At the MS-B86bl level, CeSi₂ (cerium disilicide) (No. 141) (remark: doubtful: the result may have an error that comes from the set-up or the analysis) shows a mean density of states in a window of roughly ±0.4 eV centred on E_F of 1.648 states/eV per atom.